## MoPt$_{8}$ (space group #139)
r2SCAN results
nearest neighbours (Pt–Pt): 2.70 Å
nearest neighbours (Mo–Pt): 2.73 Å

## Au$_{3}$In$_{5}$Sr$_{2}$ (space group #36)
r2SCAN results
nearest neighbours (Au–In): 2.80 Å
nearest neighbours (Sr–Au): 3.15 Å

## CoPtRh (space group #12)
r2SCAN results
nearest neighbours (Co–Co): 2.52 Å
nearest neighbours (Co–Rh): 2.54 Å
nearest neighbours (Co–Pt): 2.61 Å

## Ca$_{2}$LaNi$_{6}$Pt$_{3}$ (space group #166)
r2SCAN results
nearest neighbours (Ni–Pt): 2.55 Å
nearest neighbours (Ca–Ni): 2.97 Å
nearest neighbours (La–Pt): 2.97 Å

## Ag$_{5}$F$_{4}$I (space group #12)
r2SCAN results
nearest neighbours (Ag–F): 2.20 Å
nearest neighbours (Ag–I): 2.87 Å

## Ir$_{3}$PtSn$_{4}$Sr$_{2}$ (space group #115)
r2SCAN results
nearest neighbours (Ir–Sn): 2.63 Å
nearest neighbours (Pt–Sn): 2.67 Å
nearest neighbours (Sr–Sn): 3.46 Å

## CaMg4S5 (space group C2/m)
r2SCAN results
nearest neighbours (Mg–S): 2.56 Å
nearest neighbours (Ca–S): 2.75 Å

## Mg$_{30}$MnO$_{32}$V (space group #123)
r2SCAN+U results
nearest neighbours (Mg–O): 2.05 Å
nearest neighbours (V–O): 2.10 Å
nearest neighbours (Mn–O): 2.12 Å

## Ba$_{2}$InSn (space group #11)
r2SCAN results
nearest neighbours (In–Sn): 3.02 Å
nearest neighbours (Ba–Sn): 3.65 Å

## Ti3PtO (space group I4/mcm)
r2SCAN results
nearest neighbours (Ti–O): 2.04 Å
nearest neighbours (Ti–Pt): 2.69 Å

## AsSc$_{4}$Se$_{3}$ (space group #139)
r2SCAN results
nearest neighbours (Sc–As): 2.63 Å
nearest neighbours (Sc–Se): 2.73 Å

## NdAu2Ge2 (space group I4/mmm)
r2SCAN results
nearest neighbours (Ge–Ge): 2.44 Å
nearest neighbours (Au–Ge): 2.61 Å
nearest neighbours (Nd–Ge): 3.34 Å